{"formula": "ordered Hf0.5Zr0.5N", "sg": "P-3m1", "case": "ordered P-3m1 structure with 12% unlike-atom pairs", "xc": "GGA-PBE", "density [g/cm³]": 10.38, "mean distance to the nearest neighbour [Å]": 2.278, "lattice constant a [Å]": 3.171, "lattice constant c [Å]": 21.88}
{"formula": "InGa3S4", "sg": "P3m1", "xc": "r²SCAN+D3(BJ)", "density [g/cm³]": 4.157, "mean distance to the nearest neighbour [Å]": 2.378, "lattice constant a [Å]": 3.643, "lattice constant c [Å]": 31.43, "mean distance from the S site to its 3 nearest neighbours [Å]": 2.378}
{"formula": "AgIrCo2", "sg": "Pmm2", "xc": "GGA-PBEsol", "density [g/cm³]": 13.15, "mean distance to the nearest neighbour [Å]": 2.544, "lattice constant a [Å]": 2.662, "lattice constant b [Å]": 4.186, "lattice constant c [Å]": 4.736, "mean distance from the Ir site to its 12 nearest neighbours [Å]": 2.629}
{"formula": "GeBiTe2", "sg": "C2/m", "xc": "GGA-PBEsol", "density [g/cm³]": 7.713, "mean distance to the nearest neighbour [Å]": 3.019, "lattice constant a [Å]": 14.78, "lattice constant b [Å]": 8.157, "lattice constant c [Å]": 9.263, "β of the conventional cell [°]": 124.1}
{"formula": "ZrNbAu2", "sg": "Amm2", "xc": "r²SCAN", "density [g/cm³]": 12.93, "mean distance to the nearest neighbour [Å]": 2.851, "lattice constant a [Å]": 4.605, "lattice constant b [Å]": 2.877, "lattice constant c [Å]": 11.21, "mean distance from the Au site to its 11 nearest neighbours [Å]": 2.907}
{"formula": "LaAlO3", "sg": "Imma", "xc": "GGA-PBE", "density [g/cm³]": 6.374, "mean distance to the nearest neighbour [Å]": 2.030, "lattice constant a [Å]": 5.396, "lattice constant b [Å]": 7.622, "lattice constant c [Å]": 5.419, "mean distance from the Al site to its 6 nearest neighbours [Å]": 1.922, "experimental value": "LaAlO3 (pseudocubic perovskite, R-3c): density 6.51 g/cm³ (single crystal, 298 K)"}
{"formula": "SnTe", "sg": "Pnma", "xc": "rVV10", "density [g/cm³]": 5.998, "mean distance to the nearest neighbour [Å]": 3.012, "lattice constant a [Å]": 12.57, "lattice constant b [Å]": 4.558, "lattice constant c [Å]": 4.759, "mean distance from the Te site to its 3 nearest neighbours [Å]": 3.046, "experimental value": "SnTe (cubic, Fm-3m): density 6.45 g/cm³"}
{"formula": "Al8Te2Se3S3", "sg": "P3m1", "xc": "PBE+D3(BJ)", "density [g/cm³]": 3.372, "mean distance to the nearest neighbour [Å]": 2.456, "lattice constant a [Å]": 3.749, "lattice constant c [Å]": 32.53, "mean distance from the Al site to its 4 nearest neighbours [Å]": 2.486}
{"formula": "LiSbNF", "sg": "R3m", "xc": "PBE+D3(BJ)", "density [g/cm³]": 4.714, "mean distance to the nearest neighbour [Å]": 2.015, "lattice constant a [Å]": 3.200, "lattice constant c [Å]": 19.27, "mean distance from the Sb site to its 3 nearest neighbours [Å]": 2.141}
{"formula": "rock-salt CsBr", "case": "biaxially strained by -3% in the (001) plane", "xc": "GGA-PBE", "density [g/cm³]": 3.689, "mean distance to the nearest neighbour [Å]": 3.583, "shortest distance from Cs to its first shell of neighbours [Å]": 3.583, "longest distance from Cs to its first shell of neighbours [Å]": 3.732, "strain normal to the (001) plane [%]": 1.044, "experimental value": "unstrained CsBr (CsCl type, Pm-3m): density 4.44 g/cm³ (293 K)"}
{"formula": "Co7Hf4Ge6", "sg": "Im-3m", "case": "biaxially strained by -0.75% in the (110) plane", "xc": "GGA-PBE", "density [g/cm³]": 10.89, "mean distance to the nearest neighbour [Å]": 2.495, "shortest distance from Ge to its first shell of neighbours [Å]": 2.409, "longest distance from Ge to its first shell of neighbours [Å]": 2.485}
{"formula": "In7BP6As2", "sg": "Pm", "xc": "LDA", "density [g/cm³]": 5.098, "mean distance to the nearest neighbour [Å]": 2.384, "lattice constant a [Å]": 7.010, "lattice constant b [Å]": 4.049, "lattice constant c [Å]": 13.39, "β of the conventional cell [°]": 99.58}
{"formula": "ordered AlP0.6As0.4", "sg": "I-4m2", "xc": "GGA-PBE", "density [g/cm³]": 2.865, "mean distance to the nearest neighbour [Å]": 2.411, "lattice constant a [Å]": 3.958, "lattice constant c [Å]": 27.95, "mean distance from the Al site to its 4 nearest neighbours [Å]": 2.423}
{"formula": "cubic HfPbO3", "xc": "GGA-PBE", "density [g/cm³]": 10.06, "mean distance to the nearest neighbour [Å]": 2.248, "lattice constant a [Å]": 4.152, "mean distance from the Pb site to its 12 nearest neighbours [Å]": 2.936}
{"formula": "ZnHF", "sg": "F-43m", "xc": "GGA-PBE", "density [g/cm³]": 4.655, "mean distance to the nearest neighbour [Å]": 2.147, "lattice constant a [Å]": 4.958, "mean distance from the Zn site to its 8 nearest neighbours [Å]": 2.147}
{"formula": "WSi2", "sg": "Fm-3m", "xc": "GGA-PBE", "density [g/cm³]": 7.781, "mean distance to the nearest neighbour [Å]": 2.553, "lattice constant a [Å]": 5.895, "shortest distance from W to another atom [Å]": 2.553, "experimental value": "WSi2 (tetragonal MoSi2 type, I4/mmm): density 9.88 g/cm³"}
{"formula": "In5CuNi4", "sg": "P4/m", "xc": "r²SCAN", "density [g/cm³]": 9.393, "mean distance to the nearest neighbour [Å]": 2.686, "lattice constant a [Å]": 7.004, "lattice constant c [Å]": 3.144, "mean distance from the In site to its first shell of neighbours [Å]": 2.876}
{"formula": "SnSrBa", "sg": "Imm2", "xc": "GGA-PBE", "density [g/cm³]": 4.448, "mean distance to the nearest neighbour [Å]": 3.518, "lattice constant a [Å]": 5.169, "lattice constant b [Å]": 5.315, "lattice constant c [Å]": 18.68, "mean distance from the Sn site to its 9 nearest neighbours [Å]": 3.680}
{"formula": "VTaN2", "sg": "Imm2", "xc": "GGA-PBE", "density [g/cm³]": 10.92, "mean distance to the nearest neighbour [Å]": 2.143, "lattice constant a [Å]": 2.878, "lattice constant b [Å]": 5.556, "lattice constant c [Å]": 4.945, "mean distance from the V site to its 6 nearest neighbours [Å]": 2.157}
{"formula": "AlP", "sg": "P-6m2", "xc": "GGA-PBEsol", "density [g/cm³]": 2.923, "mean distance to the nearest neighbour [Å]": 2.545, "lattice constant a [Å]": 3.542, "lattice constant c [Å]": 3.031, "shortest distance from Al to another atom [Å]": 2.545, "experimental value": "AlP (cubic, F-43m): density 2.4 g/cm³ (300 K)"}
{"formula": "CsCl-type AuCs", "case": "ε_[001] = -1.2%, uniaxial", "xc": "GGA-PBE", "density [g/cm³]": 6.598, "mean distance to the nearest neighbour [Å]": 3.778, "shortest distance from Au to its first shell of neighbours [Å]": 3.778, "longest distance from Au to its first shell of neighbours [Å]": 3.778, "mean transverse strain [%]": 0.290, "experimental value": "unstrained AuCs (CsCl type, Pm-3m): density 7.065 g/cm³"}
{"formula": "Zr2NbScF6", "sg": "Amm2", "case": "under 1.5 GPa", "xc": "rVV10", "density [g/cm³]": 5.122, "mean distance to the nearest neighbour [Å]": 2.230, "shortest distance from Zr to its first shell of neighbours [Å]": 2.151, "longest distance from Zr to its first shell of neighbours [Å]": 2.446, "change in volume [%]": -10.83}
{"formula": "Rb3Na2Br5", "sg": "I4/mmm", "xc": "GGA-PBE", "density [g/cm³]": 3.088, "mean distance to the nearest neighbour [Å]": 3.222, "lattice constant a [Å]": 4.773, "lattice constant c [Å]": 33.13, "mean distance from the Rb site to its 6 nearest neighbours [Å]": 3.388}
{"formula": "Ga2AlSb3", "sg": "P3m1", "xc": "r²SCAN", "remark": "doubtful: two programs disagree under PBEsol", "density [g/cm³]": 5.055}